crystal  system  method  remark  result
CH3CH2OH* → CH2CH2OH* + H* on Ir(111) precovered with 2.9 CH2CHCH2/nm²  surface cell area 1.03 nm²  harmonic transition-state theory on RPBE//rev-vdW-DF2  the reactant is unbound in this method, so this means little  log10 of the forward rate constant in s⁻¹ at 200 °C -5.3; log10 of the forward rate constant in s⁻¹ at 300 °C -2.4; log10 of the forward rate constant in s⁻¹ at 400 °C -0.4
clean (110) surface of molybdenum  O atom (bonded to S, and to 2 Mo of the surface; one of 2 alike) of intact adsorbed SO2, adsorbate coverage of 0.89 per nm²  PBEsol ΔSCF on r2SCAN+rVV10 geometries  at best metastable, as a reacted form is lower  E_B(O 1s) (E_F = 0, calibrated to one experimental line) 531.18 eV
amorphous Al2O3 with 7.2 F per nm²  C atom (bonded to 2 H, C and Ga, and to Al of the surface) of intact adsorbed GaEt3, coverage 0.90 per nm²  r2SCAN+rVV10  one small patch, and a learned potential made the glass; the surface is metastable, as it has a lower form; a bond of the surface opens  minimum C–H bond length 1.10 Å; length of the longest carbon–hydrogen bond 1.11 Å; C-C bond distance 1.54 Å; bonded C–Ga distance 2.27 Å; r(C_ads–Al_surf) 2.07 Å; height relative to the topmost heavy atom of the surface before adsorption 0.6 Å
monoclinic Ga2O3  Si(Ga)–Zn(Ga) complex, charge +1, spin 1/2, on the Ga site with 4 O at a mean 1.84 Å and the Ga site with 4 O at a mean 1.84 Å, about C1 symmetry, nucleus: Ga with 4 O at 1.82 to 1.87 Å, 3.26 Å from the atom with the most spin  r2SCAN on HSE06 geometries  the isotropic part lacks core polarization; in a test radical the isotropic part was over 25% off the all-electron value  isotropic hf interaction constant a of ⁶⁹Ga -33.3 MHz; anisotropic part (A∥ − a_iso)/2 of the ⁶⁹Ga hyperfine interaction 0.71 MHz